{"compound": "low-density amorphous structure of InGaZnO4 at 4.75 grams per cubic centimetre", "system": "O atom (bonded to 3 In and 1 Zn; 4.00 Å from the defect) at an O vacancy holding one H (charge +1; as H on metal; the missing O was bonded to 2 In and 1 Ga; nearest metals Ga at 1.7 Å, In at 2.0 Å, In at 2.4 Å, Ga at 3.3 Å and Zn at 3.8 Å)", "method": "HSE06 on r2SCAN geometries", "remark": "such values missed their lab check; a learned potential made the glass", "C_Q(¹⁷O) [MHz]": 0.67}
{"compound": "amorphous In2O3", "system": "O atom (bonded to 4 In at 2.04 to 2.29 Å), defect-free, quenched sample 1", "method": "LAK on r2SCAN geometries", "remark": "such values missed their lab check; a learned potential made the glass", "C_Q(¹⁷O) [MHz]": -3.66}